## N3P5Sn4 (space group R3)
MACE-MPA-0 (machine-learned potential) results
remark: doubtful: it relaxed to a cell whose proportions differ from the given one's by over 8%
G_Hill: 12.18 GPa
Hill-averaged Young's modulus: 32.56 GPa
max. Γ phonon freq. (computed cell): 495.8 cm-1
mixing energy relative to SnN2 and SnP2 in the Pa-3 structure: 18.67 meV atom⁻¹
Poisson's ratio (Voigt–Reuss–Hill average): 0.336
polycrystalline P-wave velocity: 3.151 km s⁻¹

## ordered Cu2ZnGeS2Te1.5Se0.5 (space group P1)
PET-OMAD-S (machine-learned potential) results
G_Hill: 28.19 GPa
Hill-averaged Young's modulus: 74.15 GPa
max. Γ phonon freq. (computed cell): 337.4 cm-1
mixing energy relative to Cu2ZnGeS2Te2 and Cu2ZnGeS2Se2 in the C2 structure: 5.742 meV atom⁻¹
Poisson's ratio (Voigt–Reuss–Hill average): 0.315
polycrystalline P-wave velocity: 4.387 km s⁻¹

## Cd2HgS2Te (space group I-4m2)
Stillinger-Weber (force field) results
G_Hill: 25.38 GPa
Hill-averaged Young's modulus: 65.94 GPa
elastic stiffness constant C11: 85.56 GPa
elastic stiffness constant C12: 32.90 GPa
elastic stiffness constant C13: 42.99 GPa
elastic stiffness constant C33: 83.82 GPa

## Co3FeNi2 (space group P3m1)
EAM (force field) results
G_Hill: 60.97 GPa
Hill-averaged Young's modulus: 163.2 GPa
elastic stiffness constant C11: 287.9 GPa
elastic stiffness constant C12: 123.3 GPa
elastic stiffness constant C13: 94.82 GPa
elastic stiffness constant C33: 310.3 GPa